First-principles data

compound	space group	case	functional	average linear CTE (300–1600 K, MD with a universal MLIP) [×10⁻⁶ K⁻¹]
CdGe2O5	P-1	temperature: 1600	PET-MAD, by classical dynamics	11.3
Ru$_{2}$B$_{3}$	P6$_{3}$/mmc, no. 194	temperature: 1600	PET-MAD, by classical dynamics	7.9